Calculated properties

rev-vdW-DF2 predicts that an ordered monolayer of the carboxylic acid C9H18O2 (R-COOH → RCOO* + H*, R = octyl, H* on a surface anion) on uncoated hexagonal La2O3 (0001) (Γ = 2.99 molecules nm⁻², 2/cell) (remark: not checked against measurements; includes a rearrangement of the surface) has a reaction energy per molecule relative to the uncoated surface and gas-phase molecules (negative = favorable) of -2.38 eV and a monolayer formation energy per unit area from the uncoated surface and the gas (negative if favourable) of -7.1 eV/nm².
r2SCAN gives the complex formed by an Au substitutional and a S substitutional in Si (total spin moment of 2 μB in the +1 charge state and 1 μB in the 0 charge state) (remark: the spin is unsure; the carrier changes its orbital on the way; such barriers missed their lab check, and real ones can be far lower) a Marcus-theory energy barrier to electron capture, initial charge +1 of 0.20 eV and a Marcus barrier for valence-band hole capture by the 0 charge state of 0.09 eV.
transition-state theory on PBEsol with r²SCAN+rVV10's prefactor gives a single Ta adatom on Ru(0001) under 1.5% of biaxial compression (remark: not checked against measurements) an adatom hop rate per path along the easy diffusion direction at 25 °C of 2500 s⁻¹, an adatom hop rate per path along the easy diffusion direction at 100 °C of 160000 s⁻¹, an adatom hop rate per path along the easy diffusion direction at 250 °C of 1.7e+07 s⁻¹ and an adatom hop rate per path along the easy diffusion direction at 400 °C of 2.3e+08 s⁻¹.
PBE0-D3(BJ)//ωB97X-D3(BJ) predicts that the gas-phase dissociative electron attachment e⁻ + Hf(OMe)4(NCMe) → Hf(OMe)3(NCMe)⁻ + OCH3 (NCMe: acetonitrile) (remark: not checked against measurements) has an Eth (thermochemical, 0 K) of 2.52 eV.
HSE06 predicts that the complex formed by a substitutional C impurity at the O site and a substitutional Y impurity at the Hf site in monoclinic HfO2 in P2_1/c (charge 0, spin 1/2, on the O site with 3 Hf at a mean 2.08 Å, about C1 symmetry, nucleus: Hf with 7 O at 2.04 to 2.24 Å, 3.15 Å from the atom with the most spin) (remark: the isotropic part lacks core polarization) has a principal component of A(¹⁷⁷Hf) with the smallest absolute value of 21.9 MHz, a ¹⁷⁷Hf principal hyperfine coupling constant (middle by magnitude) of 22.4 MHz and a ¹⁷⁷Hf A-tensor eigenvalue of largest magnitude of 27.1 MHz.
r²SCAN+rVV10//rev-vdW-DF2 predicts that cleavage of AlHCl* into AlCl* + H* on a D0₂₃ ZrAl3(110) slab terminated by Al (remark: the same calculation in rev-vdW-DF2 missed its lab check) has an ETS − EIS, with the adsorbed reactant as initial state of 0.31 eV.
PBEsol on r²SCAN geometries gives Re migration by the vacancy mechanism in RuSi in Pm-3m (on Ru's site, paired with a vacancy of Ru) (remark: not checked against measurements; activation energies built on it missed their lab check) an activation energy for migration in three dimensions of 4.36 eV and a peak energy of the highest impurity–vacancy exchange step, measured from the most strongly bound impurity–vacancy pair of 4.36 eV.
HSE06 on r²SCAN geometries predicts that P63mc 4H-SiC with 6.25% S occupancy of the C sublattice (3.0×10²¹ cm⁻³) (ordered neutral h-site dopants, 4 Si neighbors, undoped-host lattice (r2SCAN), site sym. 3m, w/o SOC) (remark: not checked against measurements) has a calculated bandgap of the undoped material of 3.137 eV.
r²SCAN+rVV10 gives initially bare Rh(100), after adsorbing 0.9 H per nm² (1.15 nm² cell) (remark: its electronic state is in doubt; this method missed its lab check on level shifts) an electronic work function of 5.24 eV and a ΔWF vs. unmodified surface of 0.04 eV.
TASK predicts that an O vacancy with added H near the interface of orthorhombic HfO2(100) on amorphous SiO2 (0.7 Å into the orthorhombic HfO2 from interface 1) (remark: one site in one model; a metastable level in HSE06; the passivant doesn't stay bonded at the defect; its depth differs with its charge; the same calculation in HSE06 missed its lab check) has a trap level Et(+2/+1) referenced to EV of orthorhombic HfO2 of 0.92 eV.
RPBE ΔSCF on r²SCAN+rVV10 geometries gives a C atom (bonded to 2 H and C, and to 2 Co of the surface; one of 2 alike) of intact adsorbed C2H4 on bare Co(0001) (coverage 1.19 per nm²) (remark: not checked against measurements) a work-function-corrected C 1s BE shift (adsorbate-free surface Φ added) relative to C bonded to 2 H and C in gas-phase C2H4 of -1.87 eV.
a mean-field microkinetic model on r²SCAN+rVV10//rev-vdW-DF2 (worse than guessing on published processes) predicts that thermal ALD of NiAl on Al/Ni-terminated NiAl(110) from Ni(iPr-amd)2, then Al(CH3)2Cl, then H2 (doses: 10 Pa for 2 s then 100 Pa for 10 s then 100 Pa for 10 s, with 5 s purges, iPr-amd: N,N'-diisopropylacetamidinate) (remark: this model missed its lab check; the precursor already loosens a ligand as it lands; the model has no sink for the precursor's carbon, so any that stays limits growth; self-limited growth, off the film's composition, with solid AlN favoured; not yet steady) has a net growth per cycle (GPC) of Al at 200 °C of 0.44 atoms/nm² and a net growth per cycle (GPC) of Ni at 200 °C of 0.30 atoms/nm².